First-principles data

With HSE06 on r2SCAN geometries, we obtain for the recoil ejection of OH from the surface of initially clean a-HfO2 carrying 0.8 HBr per square nanometre (surface-normal impulse toward the vacuum on all of OH, linked to the slab by 2 O–Hf bonds, its O located 1.17 Å below the uppermost atom, 1.19 nm² cell at 0 K) (remark: not checked against measurements; a learned potential made the glass) a frozen-atom removal energy (to take neutral OH far away with every atom frozen) of 6.41 eV.
With DFT (PBEsol), we obtain for F diffusion in bulk hcp Ru (remark: the same calculation in r2SCAN missed its lab check) a migration barrier of the interstitial F of 0.45 eV.
Calculations on N_{O}-F_{O} in sapphire (Al2O3) (charge +1, spin 1/2, about C1 symmetry, nucleus: Al with 5 O at 1.82 to 2.03 Å and 1 N at 2.10 Å, 2.1 Å from the atom with the most spin) with DD-PBE0 on HSE06 geometries yield a quadrupole coupling eQVzz/h of ²⁷Al of 3.64 MHz and a net spin on the atom (in its Voronoi cell) of 0.018 electrons.
Calculations on cobalt interstitial in amorphous GeS2 (q = 0 e, averaged over the simulation cells) with HSE06 on r2SCAN geometries (remark: not checked against measurements; a learned potential made the glass; charge or spin leaves the guest in some cells; an electronic state is unsure; the guest binds to a flaw of the glass in some cells) yield a barrier to migrate 10 Å from its lowest site of 1.64 eV.